reaction Ru(cod)(CO)3* → Ru(cyclo[CCH2CH2CHCHCH2CH2CH])(CO)3* + H* on Ru(0001), cod: 1,5-cyclooctadiene | rev-vdW-DF2 (remark: this method puts whole depositions too far uphill; a ligand is bound by another atom than usual) | ΔE_rxn (species adsorbed separately): -0.36 eV
the reaction Mo(PhMe)* + O* → Mo* + cyclo[C(CH3)(O)CHCHCHCHCH]* on Mo(110) | optB88-vdW//rev-vdW-DF2 (remark: this method puts whole depositions too far uphill) | ΔE_rxn (species adsorbed separately): 1.74 eV